Calculated properties

| Formula | Space group | Functional | Electronic DOS in a window of about ±0.4 eV centered on the Fermi energy [states/eV per atom] | Spin polarisation in the vicinity of the Fermi level [%] | Largest atomic spin magnetic moment [μB] |
|---|---|---|---|---|---|
| V3MnIr4 | Cmmm, no. 65 | PBEsol | 0.901 | -1.18 | 1.740 |